Simulation summary

Q: What does PBEsol give for a neutral sulfur vacancy (V$_{\mathrm{S}}$) in a sheet of NbS$_{2}$ (supercell size: 36 atoms)?
A: The distance between the outermost atomic planes is 3.176 Å, the average outward displacement of the defect's nearest neighbors is 0.234 Å and the max. displacement of host atoms is 0.552 Å.